DFT results

Calculations on hexagonal Zr3Ti2Ga3 intermetallic [No. 193] with DFT-r2SCAN (remark: the magnetic order is undecided) yield a max. atomic moment of 0.59 Bohr magnetons, a saturation magnetisation μ_0M_s of 0.14 T, an absolute value of the spin polarization at E_F of 46 % and an energy gain of the FM state over the most stable alternative spin configuration of 1 meV per magnetic atom. With DFT-r2SCAN, we obtain for cubic MnRuPt6 intermetallic [No. 225] a max. atomic moment of 4.18 Bohr magnetons, a saturation magnetisation μ_0M_s of 0.00 T, an absolute value of the spin polarization at E_F of 0.0 % and an energy gain of the FM state over the most stable alternative spin configuration of -51 meV per magnetic atom. Calculations on hexagonal manganese copper phosphide (MnCuP) [No. 189] with DFT-PBE yield a max. atomic moment of 3.17 Bohr magnetons, a saturation magnetisation μ_0M_s of 0.00 T, an absolute value of the spin polarization at E_F of 0.0 % and an energy gain of the FM state over the most stable alternative spin configuration of -139 meV per magnetic atom. Calculations on trigonal Mn2AsCl [No. 164] with r²SCAN+U+rVV10 yield a max. atomic moment of 4.30 Bohr magnetons, a saturation magnetisation μ_0M_s of 0.00 T, an absolute value of the spin polarization at E_F of 0.0 % and an energy gain of the FM state over the most stable alternative spin configuration of -105.3 meV per magnetic atom.